First-principles data

vdW-DF gives TaTi2C3 [#71] a calculated band gap of 0.00 eV.